Computed values

We ran N12-SX on a thin (001)-oriented layer of barium tin copper selenide BaSnCuSe₃ (film thickness ~9 Å, plane indexed on the ordered lattice) and found that its density of states within about 0.2 eV of the Fermi level is 0.346 states/eV per atom.
When intermetallic Y₂Pt₂Bi (space group P4/mbm) is calculated with r2SCAN+SOC (remark: doubtful), the density of states within about 0.2 eV of the Fermi level is 0.419 states/eV per atom.
When YH₂Cl (space group P6/mmm) is calculated with r²SCAN, the calculated band gap is 0.68 eV.
When Cd₃ZnSe₃Te (space group Pm) is calculated with HSE, the calculated widest gap near the Fermi level is 1.538 eV and the calculated gap between filled and empty levels is 1.538 eV.
We ran r²SCAN on the SrSi2-type barium disilicide(0 0 1) surface (thickness t = 8.3 Å) and found that its work function is 3.17 eV.
We ran PET-OMAD-S (machine-learned potential) on substitutional silver on the magnesium site in magnesium cadmium mercury selenide MgCd₂HgSe₄ (space group I4̄2m) (on 1 of 4 sublattice sites) and found that its substitution energy is 2.72 eV.
When the intermetallic Zr₂ZnAl(0 1 0) surface (space group Amm2) (thickness t = 5.0 Å) is calculated with r²SCAN, the density of states within about 0.2 eV of the Fermi level is 1.151 states/eV per atom.
We ran r²SCAN on intermetallic Fe₃Ni₄ (space group Immm) and found that its energy of formation is -0.09 eV/atom.